First-principles data

formula, space group, system, functional, remark, result
gaseous GeHBr, -, name: bromogermylene, ωB97M-V//ωB97X-D3(BJ), -, change in cation energy upon geometry optimization from the neutral structure -0.25 eV; energy of the optimised anion relative to the vertically formed anion -0.17 eV
"amorphous mixed oxide of indium, gallium and zinc in the atomic proportions 1:3:2", -, "O atom (neighbours Ga at 1.81 Å (which has 4 O), Ga at 1.82 Å (4 O); 3.42 Å from the defect) at an O vacancy holding one H (charge -1; as H on metal; the missing O was bonded to 1 In, 1 Ga and 1 Zn; nearest metals Zn at 1.5 Å, Ga at 1.6 Å, In at 2.4 Å, Ga at 3.1 Å and Zn at 3.3 Å)", r2SCAN, "not checked against measurements; a learned potential made the glass; the structure isn't a minimum in HSE06; metals trap two of the electrons, and in HSE06 such forms are almost never as stable as charge +1; without the cell's charged background, about 0.2 eV higher per unit of positive charge; with the core hole its sign may differ", "O 1s binding energy shift without final-state effects, relative to the O average in the defect-free film -0.78 eV; initial-state oxygen 1s core-electron binding energy minus that of the same atom without the defect -0.35 eV"
"OH-terminated α-cristobalite SiO2(101), 4.9 single SiOH/nm²", -, "reaction Mg-O-H* + Hf(NMe2)4 → Mg-O-Hf(NMe2)3* + HNMe2 (next cycle's ligand exchange; following O-H* + MgCp2 → O-Mg(C5H5)* + CpH and then O-Mg(C5H5)* + H2O → O-Mg(OH)* + CpH; the grafted Mg is bonded to two O and one OH of the surface), in-plane supercell area 1.63 nm²", r²SCAN+rVV10, other bonds change too; the reference surface relaxed to a lower form, "ZPE shift of the forward reaction barrier, from the adsorbed state -0.08 eV; ZPE contribution to the adsorption energy of the precursor state before reaction -0.06 eV"
β-Si3N4, P63/m, "Mg on Si's site next to a vacancy of N, charge 0, spin 1/2, on the N site with 3 Si at a mean 1.73 Å, about Cs symmetry, nucleus: N with 3 Si at 1.69 to 1.75 Å, 1.69 Å from the atom with the most spin", HSE06, this charge is never the stable one, isotropic ¹⁴N hfcc 18.1 MHz; nitrogen-14 anisotropic hyperfine parameter (A∥ − a)/2 3.31 MHz; ¹⁴N NQCC -2.03 MHz; EFG asymmetry parameter η 0.14; spin density integrated over the atom's Voronoi cell 0.065 electrons; integrated s spin density inside the atomic PAW sphere 0.007 electrons
orthorhombic (Pca2_1) Hf0.5Zr0.5O2(001) ferroelectric capacitor with Mo(110) electrodes at zero bias, -, "8 cation planes thick, ordered alloy, bcc Mo strained to fit the film, single domain, polarization counted from cubic fluorite, with Si in place of all the outermost cations at its top interface, at the bottom electrode", RPBE on r²SCAN+rVV10 geometries, the same calculation in r2SCAN+rVV10 missed its lab check; an interface reacted; includes any change in the interface's bonding, n-type SBH difference between polarization states (away from minus toward the electrode) 0.05 eV
CuAu-ordered GaAlAs2, P-4m2, "Ti on Ga's site, an ordered alloy, with the pure elements as reservoirs", HSE06, a hybrid suits this metal reservoir poorly; not checked against measurements, energy of defect formation with the Fermi level at the gap centre 0.29 eV; thermodynamically stable charge state at EF = E_VBM + Eg/2 0.00 e; ΔEf(q = +1) with the Fermi energy at the VBM -0.16 eV; ΔEf(q = 0) with the Fermi energy at the VBM 0.29 eV; ΔEf(q = -1) with the Fermi energy at the VBM 1.73 eV
bismuth interstitial in amorphous Ta2N, -, "atom relaxed after insertion at the largest voids, unweighted mean over sites", PBEsol on r²SCAN geometries, not checked against measurements; a learned potential made the glass; the glass settled further at some sites, solution energy with bulk bismuth as the reference state 0.78 eV
bare Cu(111) surface, -, "HfCl4 adsorbed on a full inhibitor layer of benzenethiol (bound by PhSH → C6H5S* + ½ H2; 5.4 per nm²), less one molecule per cell,, in-plane cell area 1.48 nm²", rev-vdW-DF2//r²SCAN+rVV10, not checked against measurements, E_ads of the molecule (negative = bound) -0.29 eV
"O-precovered Ru(0001) (0.25 ML, hcp sites, 2×2)", -, "F atom (bonded to Ru of the surface) of adsorbed atomic F, surface coverage 0.99 nm⁻²", PBEsol ΔSCF on r²SCAN+rVV10 geometries, not checked against measurements, "chemical shift of the fluorine 1s binding energy relative to fluorine bonded to hydrogen in HF vapour, corrected by adding the work function of the adsorbate-free surface -6.84 eV"
tungstenite (WS2), P63/mmc, "Cl_S–Vac_S complex, 2H polytype, at the measured lattice, charge -1, atom: Cl with 3 W at 2.43 to 2.44 Å and 2 S at 3.10 Å, part of the defect", PBEsol ΔSCF on r²SCAN geometries, "such values missed their lab check, which had only other elements", Cl 2p XPS chemical shift vs. Cl on the S site (q = +1) -1.07 eV
"amorphous mixed oxide of indium, gallium and zinc in the atomic proportions 10:1:1", -, "O atom (neighbours In at 2.08 Å (which has 4 O), Zn at 2.09 Å (5 O), In at 2.11 Å (5 O), In at 2.52 Å (6 O)), sample 3, generated by quenching, no defect introduced, smeared by 1 eV, energy axis anchored to the peak position measured for ZnO", r²SCAN with a full core hole, not checked against measurements; a learned potential made the glass, "oxygen K-edge photoabsorption cross section at peak 1 of 4 0.96 Mb; O K-edge XANES peak height (absolute cross section, 2nd of 4 peaks) 0.87 Mb; O K-edge XANES intensity at the top of peak 3 of 4 (as a cross section) 0.85 Mb; photoabsorption cross-section σ at O K-edge peak 4 of 4 0.45 Mb"
NiSi2, Fm-3m, "vacancies created by randomly removing Ni atoms, c = 2.9/100 per lattice site, or 9% relative to Ni sites only", PBEsol, -, "root mean square deviation (RMSD) of atomic positions from the lattice sites 0.06 Å; largest principal strain against the perfect crystal at equal volume (in any cell, uncertain by up to 2 points) 0.4 %"